Computed values

WAl2 in P6422, at 4 GPa by r2SCAN → relative change in volume ΔV/V0 -2.219 %
InB3NP3 in Pm, at 3 GPa by LAK → density of states within about 0.2 eV of the Fermi energy 0.170 states/eV per atom
MnPd in P4/mmm, biaxially strained by +3% in the (001) plane by r2SCAN (remark: not the ground state; doubtful: it relaxed to a cell whose proportions differ from the given one's by over 8%) → density of states within about 0.2 eV of the Fermi energy 0.442 states/eV per atom, average electron speed at the Fermi level 6.792 10⁵ m/s, spin polarization ratio near the Fermi energy -35.13 %, maximum atom-resolved spin moment 4.151 Bohr magnetons, elastic strain energy 0.685 meV per atom, avg. in-plane stress (+ = tension) -1.602 GPa; vs lab value: unstrained MnPd (CuAuI type, P4/mmm): ordered moment 4.4 μB (for Mn, 298 K, neutron diffraction)
Co2Al3 in I4/mmm, at 3 GPa by PBEsol+DMFT → largest lasting magnetic moment of any d shell in the paramagnetic regime 0.293 Bohr magnetons, maximum instantaneous local moment of a d shell 1.327 Bohr magnetons, effective mass enhancement 1.599
Ca2Si3O8 in C2/m, at the lattice parameters of Ca2Ge3O8 by HSE06 → mean nearest-neighbor separation 1.880 Å, average distance from the Si site to its 6 nearest neighbors 1.868 Å
Pt4CoNi in P4/nmm, +4.5% shear strain between [110] and [001] by PBEsol → density of states within about 0.4 eV of the Fermi energy 1.226 states/eV per atom, spin polarization ratio near the Fermi energy -35.12 %, maximum atom-resolved spin moment 2.008 Bohr magnetons, elastic strain energy 11.41 meV per atom, shear stress τ 5.893 GPa
MnS6F2 in C2/m, non-spin-polarized by r2SCAN+rVV10 → V/N 16.8 Å3/atom
Fe2Pt in P-3m1, at 20 GPa by PBEsol → magnetization M 1.96 Bohr magnetons per atom